At the DFT-PBE level, W2Mo (100) [C2/m] (14.3 Å film) shows an average nearest-neighbor distance ⟨dNN⟩ of 2.698 Å, a slab thickness between the outermost nuclei of 12.41 Å and a shortest interatomic distance of 2.646 Å. At the HSE06@PBE level, a cadmium dopant on a gallium site in a sheet of ordered In0.5Ga0.5S (1 in 9) shows a theoretical largest eigenvalue gap in the neighborhood of the Fermi level of 1.542 eV, a theoretical gap between the highest occupied and lowest unoccupied levels of 0.896 eV, a net μ_spin per cell of 1 μB and a maximum spin magnetic moment on a single atom of 0.098 μB. At the DFT-PBEsol level, CoAl6 [I4/mmm] shows a density of electronic states g(E) within roughly 0.2 eV on either side of the Fermi level of 0.430 states/eV per atom. According to DFT (LDA), FePd (11-20) [R-3m] (8.1 Å film) (remark: doubtful: it includes the strain energy of another functional's geometry) has a specific surface energy of 2.3 J m-2. At the DFT-PBEsol level, CaGa (100) [Cmcm] (7.9 Å film) shows an average nearest-neighbor distance ⟨dNN⟩ of 2.826 Å, a slab thickness between the outermost nuclei of 6.065 Å and a shortest interatomic distance of 2.560 Å. According to r²SCAN+SOC, TiTaC2 (11-20) [R-3m] (7.7 Å film) has a WF of 3.9 eV. When Ti0.5Si0.5O2 (alloy) is measured, the static permittivity is 23 (sol-gel film calcined at 600 C, 0.5 kHz to 13 MHz, approximate). According to DFT-PBEsol, TiSiO4 [F-43m] has a static dielectric constant ε0 of 5. According to DFT-PBE, Co2NiSi6 (100) [Immm] (3.8 Å film) has a density of electronic states g(E) within roughly 0.2 eV on either side of the Fermi level of 0.525 states/eV per atom.